DFT results

## amorphous In-Ga-Zn oxide (In:Ga:Zn = 2:3:1), Ga atom (bonded to 4 O; 2.92 Å from the defect) at an O vacancy (charge 0; the missing O was bonded to 2 In and 1 Ga; nearest metals In at 2.2 Å, In at 2.3 Å, Ga at 2.9 Å, In at 3.0 Å and Zn at 3.4 Å)
r2SCAN meta-GGA results
remark: such values missed their lab check; a learned potential made the glass; it may ionize in a larger cell
C_Q (e²qQ/h) of ⁷¹Ga: -21.4 MHz
quadrupolar asymmetry parameter η$_{Q}$: 0.66

## amorphous InGaZnO4, Ga atom (bonded to 4 O; 3.93 Å from the defect) at an O vacancy (charge 0; the missing O was bonded to 2 In and 1 Ga; nearest metals In at 1.9 Å, In at 1.9 Å, Ga at 3.0 Å, In at 3.1 Å and Ga at 3.5 Å)
HSE06 on r²SCAN geometries results
remark: such values missed their lab check; a learned potential made the glass
C_Q (e²qQ/h) of ⁷¹Ga: -10.1 MHz

## amorphous InGaZnO_x (In/Ga/Zn molar ratio 2/1/1), Ga atom (bonded to 4 O; 2.57 Å from the defect) at an O vacancy (charge +2; the missing O was bonded to 1 In and 2 Ga; nearest metals In at 2.0 Å, Ga at 2.6 Å, Ga at 2.7 Å, Zn at 3.1 Å and Zn at 3.3 Å)
LAK on r²SCAN geometries results
remark: such values missed their lab check; a learned potential made the glass; the sign means little, as η is near 1
C_Q (e²qQ/h) of ⁷¹Ga: -26.5 MHz

## amorphous In-Ga-Zn oxide (In:Ga:Zn = 1:1:2), Ga atom (bonded to 4 O; 3.86 Å from the defect) at interstitial H (charge -1; as H on metal; nearest metals Zn at 1.7 Å, In at 2.1 Å, Zn at 2.3 Å, Ga at 2.6 Å and In at 3.2 Å)
HSE06 on r²SCAN geometries results
remark: such values missed their lab check; a learned potential made the glass; usually not the lowest form at this charge
C_Q (e²qQ/h) of ⁷¹Ga: -16.0 MHz

## amorphous InGaZnO_x (In/Ga/Zn molar ratio 1/2/1), Ga atom (bonded to 4 O; 3.89 Å from the defect) at an O vacancy holding one H (charge +1; as H on metal; the missing O was bonded to 1 In, 2 Ga and 1 Zn; nearest metals Ga at 1.8 Å, Ga at 2.1 Å, In at 2.2 Å, Zn at 2.4 Å and Zn at 3.6 Å)
r2SCAN meta-GGA results
remark: such values missed their lab check; a learned potential made the glass; the sign means little, as η is near 1
C_Q (e²qQ/h) of ⁷¹Ga: -9.0 MHz
quadrupolar asymmetry parameter η$_{Q}$: 0.95

## amorphous InGaO_x (In/Ga = 1/1), Ga atom (bonded to 4 O; 3.97 Å from the defect) at interstitial H (charge +1; as a hydroxyl; nearest metals Ga at 2.3 Å, Ga at 2.3 Å, Ga at 2.5 Å, Ga at 2.9 Å and In at 3.2 Å)
HSE06 on r²SCAN geometries results
remark: such values missed their lab check; a learned potential made the glass; the sign means little, as η is near 1
C_Q (e²qQ/h) of ⁷¹Ga: 12.1 MHz

## amorphous In-Ga oxide (In:Ga = 1:2), Ga atom (bonded to 5 O at 1.89 to 2.03 Å), defect-free, quenched sample 1
HSE06 on r²SCAN geometries results
remark: such values missed their lab check; a learned potential made the glass
C_Q (e²qQ/h) of ⁷¹Ga: 10.0 MHz

## amorphous In-Ga oxide (In:Ga = 3:1), Ga atom (bonded to 4 O at 1.81 to 1.91 Å), defect-free, quenched sample 1
r2SCAN meta-GGA results
remark: such values missed their lab check; a learned potential made the glass
C_Q (e²qQ/h) of ⁷¹Ga: -14.1 MHz
quadrupolar asymmetry parameter η$_{Q}$: 0.60

## amorphous InGaZnO_x (In/Ga/Zn molar ratio 2/1/3), Ga atom (bonded to 5 O; to 4 O without the defect; 3.12 Å from the defect) at an O vacancy holding one H (charge +1; as H on metal; the missing O was bonded to 1 In and 2 Zn; nearest metals Zn at 2.0 Å, Zn at 2.2 Å, In at 2.5 Å, Zn at 3.0 Å and In at 3.1 Å)
r2SCAN meta-GGA results
remark: such values missed their lab check; a learned potential made the glass
C_Q (e²qQ/h) of ⁷¹Ga: 13.8 MHz
quadrupolar asymmetry parameter η$_{Q}$: 0.69

## amorphous In-Ga oxide (In:Ga = 2:1), Ga atom (neighbours O at 1.95, 1.96, 1.97, 2.01 and 2.05 Å; H at 1.81 Å; nearest metal In at 3.12 Å; 1.81 Å from the defect) at interstitial H (charge -1; as H on metal; nearest metals Ga at 1.8 Å, In at 1.8 Å, In at 2.9 Å, Ga at 3.0 Å and Ga at 3.3 Å)
LAK on r²SCAN geometries results
remark: such values missed their lab check; a learned potential made the glass; usually not the lowest form at this charge
C_Q (e²qQ/h) of ⁷¹Ga: 12.1 MHz
quadrupolar asymmetry parameter η$_{Q}$: 0.88

## amorphous InGaZnO_x (In/Ga/Zn molar ratio 3/1/2), Ga atom (neighbours O at 1.89, 1.90, 1.91 and 1.96 Å; H at 1.68 Å; nearest metal Zn at 3.04 Å; 1.68 Å from the defect) at interstitial H (charge -1; as H on metal; nearest metals Ga at 1.7 Å, In at 1.9 Å, Zn at 2.2 Å, Ga at 3.0 Å and In at 3.4 Å)
LAK on r²SCAN geometries results
remark: such values missed their lab check; a learned potential made the glass; the structure isn't a minimum in HSE06; usually not the lowest form at this charge
C_Q (e²qQ/h) of ⁷¹Ga: 7.8 MHz
quadrupolar asymmetry parameter η$_{Q}$: 0.67

## amorphous In-Ga oxide (In:Ga = 1:5), Ga atom (bonded to 5 O; 3.74 Å from the defect) at interstitial H (charge -1; as a hydroxyl; nearest metals Ga at 2.6 Å, Ga at 2.6 Å, Ga at 2.7 Å, Ga at 2.8 Å and Ga at 2.8 Å)
r2SCAN meta-GGA results
remark: such values missed their lab check; a learned potential made the glass; metals trap two of the electrons, and in HSE06 such forms are almost never as stable as charge +1; includes a lasting rearrangement of the glass
C_Q (e²qQ/h) of ⁷¹Ga: -25.3 MHz
quadrupolar asymmetry parameter η$_{Q}$: 0.82

## amorphous InGaZnO_x (In/Ga/Zn molar ratio 2/2/1), Ga atom (bonded to 5 O; 2.95 Å from the defect) at interstitial H (charge +1; as a hydroxyl; nearest metals Ga at 2.4 Å, In at 2.5 Å, Ga at 2.5 Å, Zn at 2.6 Å and Ga at 2.9 Å)
LAK on r²SCAN geometries results
remark: such values missed their lab check; a learned potential made the glass
C_Q (e²qQ/h) of ⁷¹Ga: 16.8 MHz

## amorphous GaZnO_x (Ga/Zn = 5/1), Ga atom (bonded to 4 O at 1.77 to 1.88 Å) (the lower in coupling of 2 such), defect-free, melt-quenched sample 2
r2SCAN meta-GGA results
remark: such values missed their lab check; a learned potential made the glass; the sign means little, as η is near 1
C_Q (e²qQ/h) of ⁷¹Ga: -24.7 MHz
quadrupolar asymmetry parameter η$_{Q}$: 0.97

## amorphous In-Ga-Zn oxide (In:Ga:Zn = 1:4:1), Ga atom (bonded to 5 O; to 4 O without the defect; 3.48 Å from the defect) at interstitial H (charge -1; as H on metal; nearest metals Ga at 1.6 Å, Ga at 2.2 Å, Ga at 3.2 Å, Ga at 3.3 Å and In at 3.4 Å)
HSE06 on r²SCAN geometries results
remark: such values missed their lab check; a learned potential made the glass; usually not the lowest form at this charge; includes a lasting rearrangement of the glass
C_Q (e²qQ/h) of ⁷¹Ga: -29.5 MHz

## amorphous InGaZnO_x (In/Ga/Zn molar ratio 1/3/2), Ga atom (neighbours O at 1.86, 1.87, 1.91, 1.92 and 2.10 Å; nearest metal Ga at 2.80 Å; 2.49 Å from the defect) at interstitial H (charge +1; as a hydroxyl; nearest metals Ga at 2.5 Å, In at 2.6 Å, Zn at 2.7 Å, Ga at 2.9 Å and Ga at 3.3 Å)
HSE06 on r²SCAN geometries results
remark: such values missed their lab check; a learned potential made the glass
C_Q (e²qQ/h) of ⁷¹Ga: 5.9 MHz
quadrupolar asymmetry parameter η$_{Q}$: 0.59

## a-Ga$_{2}$O$_{3}$, Ga atom (bonded to 5 O at 1.85 to 2.02 Å) (the 2nd highest in coupling of 3 such), defect-free, melt-quenched sample 2
LAK on r²SCAN geometries results
remark: such values missed their lab check; a learned potential made the glass
C_Q (e²qQ/h) of ⁷¹Ga: -12.6 MHz

## amorphous GaZnO_x (Ga/Zn = 1/1), Ga atom (neighbours O at 1.83, 1.86 and 1.89 Å; H at 1.58 Å; nearest metal Zn at 2.98 Å; 1.58 Å from the defect) at an O vacancy holding one H (charge -1; as H on metal; the missing O was bonded to 2 Ga and 1 Zn; nearest metals Ga at 1.9 Å, Zn at 1.9 Å, Ga at 2.4 Å, Zn at 3.2 Å and Ga at 3.3 Å)
r2SCAN meta-GGA results
remark: such values missed their lab check; a learned potential made the glass; metals trap two of the electrons, and in HSE06 such forms are almost never as stable as charge +1
C_Q (e²qQ/h) of ⁷¹Ga: -20.1 MHz
quadrupolar asymmetry parameter η$_{Q}$: 0.45

## amorphous InGaZnO_x (In/Ga/Zn molar ratio 4/1/1), Ga atom (bonded to 5 O; 3.76 Å from the defect) at interstitial H (charge -1; as a hydroxyl; nearest metals In at 2.3 Å, Zn at 2.4 Å, In at 2.6 Å, In at 2.7 Å and In at 3.4 Å)
r2SCAN meta-GGA results
remark: such values missed their lab check; a learned potential made the glass; it may ionize in a larger cell; metals trap two of the electrons, and in HSE06 such forms are almost never as stable as charge +1; includes a lasting rearrangement of the glass
C_Q (e²qQ/h) of ⁷¹Ga: 16.1 MHz
quadrupolar asymmetry parameter η$_{Q}$: 0.63